DFT results

2H-barium nickelate, (112̄0)-oriented surface, t_film = 5.6 Å
functional: vdW-DF2
VBM depth below vacuum: 4.88 eV

BaScTe3 [C2/m], (001) surface, 8.1 Å film
functional: PBEsol
mean NN distance: 2.839 Å
height difference between the highest and lowest nuclei in the film: 6.979 Å
shortest interatomic contact: 2.660 Å

SrV2O6 [C2/m], (110) surface, 13.4 Å film
functional: SCAN+rVV10
remark: doubtful: the cells may differ in a second way, such as a distortion that only some of them made, so their differences needn't come from the stated change
computed bandgap energy: 2.71 eV

Zn4Se2STe [I-42m]
functional: Stillinger-Weber (force field)
bulk elastic modulus: 76 GPa

Sr2MnS2F2 [P-4m2], Fe substituting for Mn, 1 in 4
functional: HSE06
remark: doubtful: it includes the strain energy of another functional's geometry
substitution energy: 0.84 eV

Pd₂Te₃ [R3̄]
functional: OFR2
near-Fermi-level density of states (DOS, window half-width ≈ 0.4 eV): 0.519 states/eV per atom

Pd₄V₃Ta [I4mm]
functional: RPA@PBEsol
remark: doubtful: it includes the strain energy of another functional's geometry
ΔH_f: -0.29 eV per atom

Cu₈YMg₃ [Cm], Ni replacing Cu (site 1 of 4), on 1 of 24 sublattice sites
functional: PBEsol
substitution energy: -0.25 eV